Task: estimate the r2SCAN+rVV10 result for ZrP2Se6 in R3.
Answer: magnetization M 0.00 μ_B/atom

Q: What does PBEsol+DMFT at 600 K with a fixed double counting give for Fe3Al2Ge in P63/mmc?
A: The magnetic-ion share of the DMFT DOS at the gap edge where that share is smaller (0 if gapless or if a wide band sets the gap) is 0.00 % and the mean persistent Fe moment (DMFT) is 1.22 Bohr magnetons.

Q: What does PBEsol+U+V give for monoclinic ScV₂O₆ in Cm, no. 8 (element: V)?
A: The mean linear-response U is 6.53 eV, the average metal–ligand intersite Hubbard V from linear response is 1.37 eV and the d-orbital contribution to the valence band maximum from PBEsol+U+V is 45 %.

Q: What does diffusion Monte Carlo on cohesion (with LDA's fixed nodes, against r2SCAN) give for tetragonal SrB₂C₂ in I4/mcm, no. 140?
A: The cohesive energy correction ΔE_coh from diffusion quantum Monte Carlo is -0.09 eV atom⁻¹.